First-principles data

hexagonal Ru in P6<sub>3</sub>/mmc, randomly distributed substitutional Mg on Ru sites, concentration of 3.1 per 100 host sites, no thermal vibrations, isotropic average by r2SCAN + Kubo-Greenwood on PBEsol geometries → electrical resistivity in the T → 0 limit 19.2 μΩ-cm, ratio of residual resistivity ρ<sub>0</sub> to defect content 6.1 μΩ cm per % of sites